formula	space group	case	functional	remark	result
W2N	I41/amd	free-standing 0.39 nm thick (001) film, 6 atomic layers, both faces W-terminated and cut 0.14 Å above the next N layer, 300 K, current along the more conductive in-plane <100> axis, by projection on atomic spheres	r²SCAN	-	G_layer/G_total (ballistic, layer 1 from the top, W) 33.0 %; G_layer/G_total (ballistic, layer 2 from the top, N) 2.9 %; G_layer/G_total (ballistic, layer 3 from the top, W) 14.1 %
gaseous InMe(SH)	-	name: methyl(sulfanyl)indium	binary-encounter-Bethe (BEB) theory on G0W0 levels//ωB97X-D3(BJ)	this method missed its lab check	maximum total ionisation cross section by electron impact 12.5 Å²
amorphous-phase HfAl₂O₅	-	reaction Hf-O + H2 → Hf-H + H-O of one molecule with one Hf-O bond, one 2.07 Å Hf–O bond selected for low product energy, attacked Hf with 7 O neighbours, leaving O with 2 Al and 1 Hf neighbours at 103° and 104° to the bond	r2SCAN+rVV10	this method missed its lab check on reaction energies; a learned potential made the glass; other bonds change too; the search is unsure in glasses with a metal; the attacked bond doesn't fully break	reaction free energy ΔG (T = 25 °C, p = 1 bar for each gas) 1.07 eV; reaction free energy ΔG (T = 400 °C, p = 1 bar for each gas) 1.57 eV; reaction free energy ΔG (T = 900 °C, p = 1 bar for each gas) 2.24 eV
monoclinic ZrO₂	-	Si–C defect pair (SiZr–CO), energetically preferred configuration in each charge state	HSE06	its two charges lie on unlike sites or axes; not checked against measurements	(2+/2-) level relative to the valence band maximum 3.49 eV; linear pressure coefficient of ε(+2/-2) − E_VBM 14 meV/GPa; pressure dependence of the (+2/-2) level depth below E_C, d(E_C − E_T)/dP -18 meV/GPa
(Zn, Mo) co-doped monoclinic ZrO₂ (P21/c) with 3.12% Zn and 3.12% Mo on the cation sites	-	fully relaxed Zr₃₀ZnMoO₆₄ supercell, one special quasi-random structure	HSE06 on r2SCAN+rVV10 geometries	not checked against measurements	total energy difference with respect to the polar Pca2_1 polymorph -56.4 meV per formula unit
adsorbed NH on NiAl(110) (mixed Al/Ni termination, Al(CH₃) precoverage 7.5 nm⁻²)	-	supercell area of 0.94 nm²	optB88-vdW//rev-vdW-DF2	the same calculation in rev-vdW-DF2 missed its lab check on clean surfaces; an adsorbed state may be short-lived	E_f (vs. NH₃(g), H₂(g)) 0.24 eV; E_ads − E_ads(clean surface), positive if weaker 0.66 eV
pristine In₀.₅Ga₀.₅As(110) surface	-	etch step (*As)(*Cl)GaCl2 → the surface without it + GaCl3(g) (GaCl3 leaving; once the site has reacted with 3 Cl2), 1.46 nm² supercell	r2SCAN+rVV10	the alloy is an ordered stand-in	zero-point vibrational energy correction to the reaction energy, final state the separated products -0.03 eV
wurtzite AlN	P63mc	Ir on Al's site, charge 0, spin 1, about C3v symmetry, nucleus: Al with 4 N at 1.85 to 1.89 Å, 3.16 Å from the atom with the most spin, mean of 6 alike	PBEsol on HSE06 geometries	the isotropic part lacks core polarization	isotropic hyperfine parameter a for ²⁷Al 9.68 MHz; ²⁷Al anisotropic hyperfine constant b (A∥ = a + 2b) 0.73 MHz
amorphous In-Ga-Zn-O (In:Ga:Zn = 2:3:1)	-	Ga atom (neighbours O at 1.84, 1.87, 1.88 and 1.90 Å; nearest metal Ga at 2.96 Å), defect-free, melt-quenched sample 4	LAK ΔSCF on r2SCAN geometries	not checked against measurements; a learned potential made the glass	Ga 2p core-level binding energy shift relative to the Ga average in the defect-free film 0.39 eV
amorphous SiOCN containing 11 atomic percent hydrogen (modeled as Si₄₀O₄₀N₁₈C₁₀H₁₄)	-	reaction Si-C + HCl → Si-Cl + H-C of one molecule with one Si-C bond, at a 2.02 Å scissile bond chosen as representative, where the attacked silicon has 2 O and 2 C ligands and the leaving carbon binds 4 Si, its other bonds at 100°, 110° and 122° to this one	r2SCAN+rVV10	the glass is a bond-switching model; other bonds change too; the highest of 2 saddles	transition-state ΔZPE with respect to the free molecule and the bare glass 0.11 eV
amorphous SiO2 with 4.1 OH per nm²	-	band of the wag of CH2 bonded to C and Si (one mode per cell) at the reacting site after the step O-H* + O-Si(nPr)Cl2* → (O)2Si(nPr)Cl* + HCl (earlier: Si(nPr)Cl3 binds at O-H and loses Cl as HCl), 1.5 nm² cell	rev-vdW-DF2	not checked against measurements; one small patch, and a learned potential made the glass; the product may have lower forms	infrared intensity per cell for polarization perpendicular to the surface 5.9 km/mol
amorphous In-Ga-Zn-O (In:Ga:Zn = 5:1:6)	-	O atom (bonded to 1 In and 3 Zn; 3.28 Å from the defect) at an O vacancy (charge +2; the missing O was bonded to 1 In, 1 Ga and 2 Zn; nearest metals Zn at 1.9 Å, Zn at 2.2 Å, Ga at 2.4 Å, In at 2.6 Å and Zn at 3.1 Å)	r²SCAN	such values missed their lab check; a learned potential made the glass	¹⁷O QCC (C_Q) -2.28 MHz; quadrupolar asymmetry 0.81
LaCl3(10-10)	-	reaction La(OCH3)* + Cl* + CH3OH(g) → La(OCH3)2* + HCl(g) at a top La atom (originally bonded to 8 Cl), 1.96 nm² cell	rev-vdW-DF2//r2SCAN+rVV10	not checked against measurements	ΔE of ligand uptake 0.41 eV
diffusion of fluorine atoms along the Σ9 coincidence-site-lattice symmetric tilt boundary (114)[1-10] in fcc rhodium	-	-	PBEsol	the same calculation in r2SCAN missed its lab check	segregation energy from the Rh lattice interior, most stable bulk site as reference (negative = stable segregation) -0.88 eV
W	Im-3m, cubic	ordered substitutional alloy with Ga occupying 1/16 of the W sites, neutral W₁₅Ga supercell, space group Pm-3m, uniaxial tension along [100], transverse stresses relaxed	r²SCAN	not checked against measurements; earlier instabilities weren't tested	tensile σ_ideal (first true-stress peak) 25.8 GPa; ε_eng at peak tensile stress 15 %; Δσ_ideal/σ_ideal(pure host) -20.3 %
otherwise H-covered 3C-SiC(001)-2×1	-	reaction NH3(g) → NH2* + H* (dissociative adsorption) at the two atoms of one dimer (bare Si and bare Si), 1.52 nm² supercell	rev-vdW-DF2//r2SCAN+rVV10	not checked against measurements	pre-reaction adsorption energy, negative when bound -1.59 eV; E_rxn (product vs. separated reactants) -3.15 eV
Si(110):H	-	loss peak (mostly the Ge-H stretch of GeH bonded to three Si) in the infrared difference spectrum (after less before, reacting groups only, field normal to the surface, 20 cm-1 line width) of the step H* + H* → H2(g) (at two top atoms that face each other across a trough (Ge-H and Ge-H)), 1.3 nm² surface cell	r2SCAN+rVV10	not checked against measurements; the product may have lower forms	IR int. loss (normalized per cell, height-matched single line) 31 km/mol
Au at the [-111] Σ13 (431) symmetric tilt grain boundary in bcc Mo	-	segregation site: most open Mo, boundary area per solute atom = 1.01 nm²	r²SCAN	this method missed its lab check	energy change on moving the solute from a substitutional site in bulk Mo to the segregation site -0.79 eV
amorphous In-Ga-Zn-O (In:Ga:Zn = 4:2:3)	-	In atom (with a share of the trapped electrons; neighbours O at 2.12, 2.15 and 2.26 Å; nearest metal Zn at 2.80 Å; 1.91 Å from the defect) at an O vacancy (charge 0; the missing O was bonded to 2 In and 2 Zn; nearest metals Zn at 1.8 Å, In at 1.9 Å, Zn at 2.1 Å, In at 2.4 Å and Ga at 3.4 Å)	HSE06 ΔSCF on r2SCAN geometries	not checked against measurements; a learned potential made the glass	In 3d core-level binding energy shift relative to the In average in the defect-free film -0.39 eV
Al7BN8	Cm	Ag on Al's site, an ordered alloy, on the 4b site with 4 N neighbours at a mean 1.90 Å	HSE06	-	FWHM at 300 K of the luminescence from electron capture by a centre of charge -1 0.55 eV
otherwise H-passivated diamond(001)-2×1	-	reaction BH3(g) → BH2* + H* (dissociative adsorption) at the two atoms of one dimer (bare C and bare C), 1.01 nm² supercell	RPBE//r2SCAN+rVV10	not checked against measurements	pre-reaction adsorption energy, negative when bound 0.03 eV; E_rxn (product vs. separated reactants) -2.99 eV
van der Waals homobilayer of MgI₂ (twist angle θ = 0°, AbC BcA stacking)	-	stacking listed bottom to top, anions in uppercase	rev-vdW-DF2	not checked against measurements	valence band edge referenced to the upper vacuum level -6.524 eV; conduction band edge with respect to the vacuum level above the slab -3.118 eV
exchange reaction B(CH₃)₃(g) + GeH₄(g) → BH(CH₃)₂(g) + GeH₃CH₃(g)	-	-	r2SCAN-D4//ωB97X-D3(BJ)	not checked against measurements	ΔH‡ (298 K, singlet path, vs. separated reactants) 132.6 kJ mol⁻¹
adsorbate-free Au (111) facet	-	Cl atom (bonded to 3 Au of the surface) of the adsorbed product of the step SiH2Cl2 → SiH2Cl* + Cl*, surface coverage 0.86 nm⁻²	PBEsol ΔSCF on r2SCAN+rVV10 geometries	its lab check passed, but had no case like this; the real surface's full reconstruction is left out; the product may have lower forms	BE(Cl 2p3/2) relative to the Fermi edge with single-line experimental calibration 197.54 eV